Simulation summary

Task: estimate the r2SCAN+rVV10 result for the K2PtS2(011)/Nd2S3(100) interface.
Answer: work of separation 0.366 J/m2, closest atomic contact across the interface 3.11 angstrom and interfacial dipole shift -1.87 eV

Q: What does r2SCAN+rVV10 give for the CaF2(111)/BaCO3(100) interface?
A: The work of separation is 0.607 J/m2, the closest atomic contact across the interface is 2.36 angstrom and the interfacial dipole shift is 0.355 eV.

Task: estimate the r2SCAN+rVV10 result for Fm-3m BaF2(110) on Pnnm RuSb2(110).
Answer: work of separation 0.379 J/m2, closest atomic contact across the interface 2.11 angstrom and interfacial dipole shift -1.28 eV

Q: What does r2SCAN+rVV10 give for the TiGe2(010)/MgCu2(111) interface?
A: The work of separation is 2.82 J/m2, the closest atomic contact across the interface is 2.49 angstrom and the junction contact potential is 0.184 eV.

Task: estimate the r2SCAN+rVV10 result for P-3m1 MgI2(0001) on P-3m1 CaMg2N2(0001).
Answer: work of separation 0.240 J/m2, closest atomic contact across the interface 3.27 angstrom and interfacial dipole shift -0.354 eV

Q: What does r2SCAN+rVV10 give for the BaS(100)/CaMg2As2(0001) interface?
A: The work of separation is 0.572 J/m2, the closest atomic contact across the interface is 2.65 angstrom and the interfacial dipole shift is -0.922 eV.

Task: estimate the r2SCAN+rVV10 result for Fm-3m NaCl(100) on I-4 ZnIn2Se4(100).
Answer: work of separation 0.161 J/m2, closest atomic contact across the interface 3.19 angstrom and interfacial dipole shift -0.106 eV

Q: What does r2SCAN+rVV10 give for the Y2SiO5(10-1)/RbHoS2(0001) interface?
A: The work of separation is 0.475 J/m2, the closest atomic contact across the interface is 2.64 angstrom and the interfacial dipole shift is 3.35 eV.

Task: estimate the r2SCAN+rVV10 result for the YAlO3(001)/GdTaO4(001) interface.
Answer: work of separation 2.31 J/m2, closest atomic contact across the interface 1.83 angstrom and interfacial dipole shift -1.09 eV

Task: estimate the r2SCAN+rVV10 result for the LuN(100)/Sc2O3(100) interface.
Answer: work of separation 1.37 J/m2, closest atomic contact across the interface 2.09 angstrom and interfacial dipole shift 0.408 eV

Q: What does r2SCAN+rVV10 give for the TaN(10-11) (P-62m)/YZn(110) interface?
A: The work of separation is 3.13 J/m2, the closest atomic contact across the interface is 2.07 angstrom and the junction contact potential is 0.348 eV.

Task: estimate the r2SCAN+rVV10 result for the GaAs(111)A/GaGeTe(0001) interface, fit 2.
Answer: work of separation 0.368 J/m2, closest atomic contact across the interface 3.17 angstrom and interfacial dipole shift 0.559 eV

Q: What does r2SCAN+rVV10 give for the Ti3AlC(100)/Zn3P2(001) interface (remark: this method failed a lab check: work of separation)?
A: The work of separation is 2.28 J/m2.

Q: What does r2SCAN+rVV10 give for P-3m1 MgBr2(0001) on P-3m1 SnSe2(0001)?
A: The work of separation is 0.225 J/m2, the closest atomic contact across the interface is 3.92 angstrom and the interfacial dipole shift is -0.106 eV.

Q: What does r2SCAN+rVV10 give for the NaCl(100)/Si3Ge(112) [diamond structure (110)] interface, fit 4?
A: The work of separation is 0.276 J/m2, the closest atomic contact across the interface is 2.23 angstrom and the interfacial dipole shift is -0.901 eV.

Q: What does r2SCAN+rVV10 give for the TiSb2(101)/ScVO4(101) interface (remark: this method failed a lab check: work of separation)?
A: The work of separation is 1.11 J/m2.

Task: estimate the r2SCAN+rVV10 result for the trigonal Si3N4(10-10)/CuAlS2(101) interface.
Answer: work of separation 1.23 J/m2, closest atomic contact across the interface 1.83 angstrom and interfacial dipole shift 0.0511 eV

Task: estimate the r2SCAN+rVV10 result for P-4m2 InGaAs2(100) [zincblende (110)] on F-43m LiZnN(110).
Answer: work of separation 0.934 J/m2, closest atomic contact across the interface 1.96 angstrom and interfacial dipole shift 1.33 eV

Q: What does r2SCAN+rVV10 give for the RuO2(100)/HfSi2(010) interface?
A: The work of separation is 4.08 J/m2, the closest atomic contact across the interface is 1.73 angstrom and the junction contact potential is 1.35 eV.

Q: What does r2SCAN+rVV10 give for R32 Ni3Se2(01-12) on F-43m BN(110) (remark: this method failed a lab check: work of separation)?
A: The work of separation is 0.247 J/m2.

Task: estimate the r2SCAN+rVV10 result for the CaSe(100)/RbLuSe2(0001) interface.
Answer: work of separation 0.166 J/m2, closest atomic contact across the interface 3.59 angstrom and interfacial dipole shift 0.618 eV

Q: What does r2SCAN+rVV10 give for the TiC(100)/VB2(10-12) interface?
A: The work of separation is 4.05 J/m2, the closest atomic contact across the interface is 1.67 angstrom and the junction contact potential is 0.712 eV.

Task: estimate the r2SCAN+rVV10 result for Fm-3m CdF2(110) on P21/m ZrS3(001).
Answer: work of separation 0.496 J/m2, closest atomic contact across the interface 2.82 angstrom and interfacial dipole shift 0.685 eV

Task: estimate the r2SCAN+rVV10 result for the KMgF3(110)/TaBO4(100) interface.
Answer: work of separation 1.56 J/m2, closest atomic contact across the interface 2.05 angstrom and interfacial dipole shift -0.873 eV